{"compound": "Rh(CO)* dissociation into Rh* and CO* on O-precovered Rh(111) (7.9 O/nm²)", "system": "simulation cell of 1.01 nm² in the surface plane", "method": "optB88-vdW//rev-vdW-DF2", "remark": "the same calculation in rev-vdW-DF2 missed its lab check on clean surfaces' barriers; the layer rearranges into a higher form than its reference, and a lower one may exist; the search may have missed a lower arrangement of the layer", "forward barrier E_a,fwd, referenced to the adsorbed reactant [eV]": 0.77, "reverse barrier referenced to the products adsorbed separately [eV]": 0.80, "coverage-induced shift of the transition-state energy from its clean-surface value, both relative to the gas phase [eV]": 1.41}
{"compound": "amorphous In-Ga oxide (In:Ga = 1:1)", "system": "O atom (bonded to 3 Ga at 1.89 to 1.94 Å), defect-free, quenched sample 1", "method": "LAK on r2SCAN geometries", "remark": "such values missed their lab check; a learned potential made the glass", "C_Q (e²qQ/h) of ¹⁷O [MHz]": 6.36}
{"compound": "sapphire (aluminum oxide)", "system": "C_Al-H_i complex, charge +2, C1 symmetry, atom: the defect's H, with 1 O as neighbours", "method": "r2SCAN", "remark": "may depend on the cell's size and k-points", "largest eigenvalue of the on-site force-constant matrix (all other atoms held fixed) [eV/Å²]": 28.9, "on-site IFC (intermediate axis, other atoms fixed) [eV/Å²]": 6.13, "self-force constant along the softest principal axis with the rest of the lattice frozen [eV/Å²]": 4.44, "H − D isotopic difference in harmonic zero-point vibrational energy (ZPVE) [meV]": 92}
{"compound": "free pair of neutral nitrogen and neon atoms", "system": "lowest state found, a positive value means Ne is the positive end of the dipole", "method": "scalar-relativistic r2SCAN", "net electric dipole at a pair distance of 0.07 Å [D]": -0.40, "net electric dipole at a pair distance of 0.1 Å [D]": -0.69, "net electric dipole at a pair distance of 0.125 Å [D]": -0.89, "net electric dipole at a pair distance of 0.15 Å [D]": -1.06, "net electric dipole at a pair distance of 0.2 Å [D]": -1.32, "net electric dipole at a pair distance of 0.25 Å [D]": -1.32}